First-principles data

compound; symmetry; system; theory; remark; result
beta-Si3N4; -; complex of Mg on the Si site and P on the Si site, lowest formation energy configuration for each q; HSE06 hybrid DFT; not checked against measurements; "lowest principal elastic dipole moment at charge -1 and E_F = E_v (positive sign: defect expands the lattice) 6.4 eV; intermediate principal double-force moment of the defect (elastic dipole, positive = expansive), charge -1, Fermi level at the top of the valence band 10.1 eV; largest principal value of the elastic dipole tensor in charge state -1 with the Fermi level at the VBM (positive for lattice expansion) 14.1 eV"
substitutional Ga on the Al site near the interface of Al2O3 on Al0.25Ga0.75N(0001); -; 1.2 Å into amorphous Al2O3 from interface 2 (N face, (000-1), of Al0.25Ga0.75N), site bonded to 1 N + 4 O; TASK; "one site in one model; shallow levels aren't counted"; charge state stable throughout the band gap of Al0.25Ga0.75N 0.00 e
hydroxylated m-HfO2(-111) with terminal and bridging OH coverages of 2.3 and 2.3 nm⁻²; -; "N atom (in C16H40N4Ta; bonded to C and Ta) of reacted Ta(NtBu)(NEt2)3 (turned into C16H40N4Ta (with H from the slab, on O)), coverage = 0.57/nm2"; r2SCAN ΔSCF on r2SCAN+rVV10 geometries; "its lab check passed, but had no case like this; other products may be lower"; N 1s BE (vs. E_vac of the adsorbate-free surface, one-point calibration to experiment) 401.35 eV
alpha-Al2O3; R-3c, rhombohedral; Os on the Al site, charge +2, spin 3/2, about C3 symmetry, nucleus: Al with 6 O at 1.84 to 1.98 Å, 3.52 Å from the atom with the most spin, mean of 3 alike; DD-PBE0 on HSE06 geometries; the sign means little, as η is near 1; quadrupole coupling constant C_Q(²⁷Al) 2.57 MHz
dangling bond on a Ga atom back-bonded to two As and one O, near the interface between Al2O3 and GaAs(001) terminated by Ga; -; 0.8 Å into the GaAs from interface 1, the upper cation-terminated (001) face of GaAs against Al2O3, total charge 0, reaction: among the atoms of Ga• + HF, a step that breaks As-Ga, Al-O and F-H and forms Al-F; r2SCAN+rVV10; "one path at one site in one model; a more direct path may be much lower; the start is hardly a minimum; not checked against measurements"; forward activation energy 0.00 eV
Cu3Al; Pmmn; free-standing 0.76 nm diameter [100] nanowire, with the a axis shorter than b, 16 atoms per repeat, as Al4Cu12; PBEsol on rescaled r2SCAN geometries; -; density of states at the Fermi level 0.237 states/(eV atom)
amorphous InGaZnO4 of low density (5.53 g/cm³); -; O atom (neighbours Ga at 1.88 Å (which has 4 O), In at 2.01 Å (4 O), Zn at 2.05 Å (4 O)), defect-free, quenched sample 7, 1 eV broadening, energy scale calibrated to ZnO's measured peak; r2SCAN with a full core hole; "not checked against measurements; a learned potential made the glass"; "O K-edge absorption cross section at the 1st of 5 peaks 0.37 Mb; cross section at the 2nd of 5 maxima in the O K-edge NEXAFS 0.85 Mb; O K-edge NEXAFS cross section at the 3rd of 5 maxima 0.93 Mb; O K-edge XAS intensity at the top of peak 4 of 5 (as a cross section) 0.48 Mb; O K-edge XAS intensity at the top of peak 5 of 5 (as a cross section) 0.38 Mb"
interfacial Au in the Ru(0001)/Ti-TiN(111) coincidence interface (Ti-terminated TiN); -; 1.01 nm² of interface per solute atom, surface cell ratio 16:13, relative rotation 13.9°, residual TiN strain 0.3% / 0.3%; DFT (PBEsol); "the same calculation in r2SCAN missed its lab check; an idealized interface, with no sites tried inside the TiN; the conductor would break within itself first"; Rice-Wang change in work of separation per solute atom, solute on the TiN fracture surface (negative if embrittling) -1.07 eV